Simulation summary

| Formula | Space group | System | Functional | Remark | Result |
|---|---|---|---|---|---|
| Mo5Ta4 | I4/mmm | Hf(Ta), 1 of 12 replaced | DFT (LDA) | - | density of electronic states g(E) within roughly 0.4 eV on either side of the Fermi level 0.706 states/eV per atom |
| GeHf3Ru4 | Pmmm | As(Ge), 1 of 4 replaced | DFT-HSE06 | doubtful: it includes the strain energy of another functional's geometry | substitution energy 0.96 eV |
| CoSiTa4 | I422 | - | MACE-MPA-0 (machine-learned potential) | - | Voigt–Reuss–Hill shear modulus 93.15 GPa; Young's modulus (Voigt–Reuss–Hill average) 247.8 GPa; stiffness matrix element C11 401.8 GPa; stiffness matrix element C12 212.8 GPa; stiffness matrix element C13 173.1 GPa; stiffness matrix element C33 300.3 GPa |
| Al3Ti2 | I4/mmm | - | optB86b-vdW | - | density of electronic states g(E) within roughly 0.2 eV on either side of the Fermi level 0.859 states/eV per atom |
| Ti2Pd2GaSb | I-42d | (110) surface, 4.3 Å film | N12 | - | surface energy 1.48 J/m2 |
| luzonite (AsCu3S4) | - | Ge(Cu) (site 1 of 2), 1 of 12 replaced | DFT-r2SCAN | - | density of electronic states g(E) within roughly 0.4 eV on either side of the Fermi level 0.284 states/eV per atom |
| Ni6RhW | I4/mmm | (1 0 0) surface plane, t_film = 7.3 Å | DFT-r2SCAN | - | density of electronic states g(E) within roughly 0.2 eV on either side of the Fermi level 1.048 states/eV per atom; spin polarization ratio near the Fermi energy -38.14 %; max. atomic spin moment m_s 0.575 μB |
| BaGe2Sn2 | I4/mmm | Ca(Ba), 1 of 5 replaced | r2SCAN+SOC | doubtful | substitution energy 1.06 eV |
| Ca4CuSe5 | Immm | - | DFT-PBEsol | - | ΔE_f -1.53 eV atom⁻¹ |
| Al5AsPSb3 | Imm2 | (1 0 0) surface plane, t_film = 8.4 Å | vdW-DF2 | - | computed band gap 0.90 eV |
| HfZrSe2Te2 | Pm | sheet, 1 layer | DFT (LDA) | doubtful: it includes the strain energy of another functional's geometry | ΔE_f -1.04 eV atom⁻¹ |
| BeHg4Te5 | - | film, in (010) orientation,, film thickness ~9 Å, plane indexed on the ordered lattice | GAM | - | computed lowest direct bandgap 0.918 eV |
| CeClTe | - | film, in (001) orientation,, ~8 Å thick, outermost Te replaced by S | TASK | - | net magnetic moment μ 0.33 μB/atom |
| Mg4SSeTe2 | I-4 | - | PET-OMat-S (machine-learned potential) | - | Voigt–Reuss–Hill shear modulus 13.69 GPa; Young's modulus (Voigt–Reuss–Hill average) 36.82 GPa; max. Γ phonon freq. (computed cell) 302.5 cm^-1; Mg2SeTe–Mg2STe mixing energy (I-42d endmembers as reference) 1.171 meV per atom; polycrystalline Poisson's ratio ν (Hill average) 0.345; longitudinal sound velocity v_l (polycrystalline) 4.202 km/s |
| Si5Sr3 | P31m | As(Si) (8-fold site), 1 of 15 replaced | DFT-PBEsol | - | density of electronic states g(E) within roughly 0.4 eV on either side of the Fermi level 0.343 states/eV per atom |
| RaSr2F6 | I4/mmm | - | DFT-PBEsol | doubtful | hole conductivity effective mass (directional harmonic mean) 3.291 m₀ |